Computed values

β-gallium sesquioxide, complex of a Li-on-Ga substitution and an In-on-Ga substitution (Li_Ga–In_Ga)
functional: hybrid DFT (HSE06)
pair binding energy for EF = Ev + Eg/2 (isolated defects minus complex): 0.00 eV
pair binding energy for n-type limit, EF = Ec (isolated defects minus complex): 0.00 eV
pair binding energy for neutral defects (isolated defects minus complex): 0.10 eV

monoclinic HfO2 (P21/c), Lu on Hf's site next to interstitial Li
functional: PBE0
remark: some electrons of Lu_Hf–Li_i(-2) may be the host's own; some electrons of Li_i(-1) may be the host's own
pair binding energy for Lu_Hf⁻ + Li_i⁻ -> (Lu_Hf–Li_i)²⁻ (isolated defects minus complex): -0.03 eV

elemental silicon-I, complex of Ga on a lattice site and Bi on a lattice site (Ga_Si–Bi_Si)
functional: hybrid DFT (HSE06)
pair binding energy for Bi_Si⁺ + Ga_Si⁻ -> (Bi_Si–Ga_Si)⁰ (isolated defects minus complex): 0.67 eV

α-Al2O3 (R-3c), C on Al's site next to Y on Al's site
functional: DFT (r2SCAN)
remark: the host may rearrange around C_Al–Y_Al(+3)
pair binding energy for C_Al²⁺ + Y_Al⁺ -> (C_Al–Y_Al)³⁺ (isolated defects minus complex): 0.31 eV